Computed values

## clean monoclinic HfO2(-111) slab, surface Hf atom (bonded to 6 O, and to F of the adsorbate; 1.2 Å below the adsorbate-free surface's top heavy atom) beside intact adsorbed hexafluorobutadiene, areal coverage of 0.76 per square nanometer
PBEsol ΔSCF on r2SCAN+rVV10 geometries results
remark: its lab check passed, but had no case like this; at best metastable, as a reacted form is lower; less sure for a transition metal in a compound
XPS chemical shift of Hf 4f7/2 from the substrate component: 0.30 eV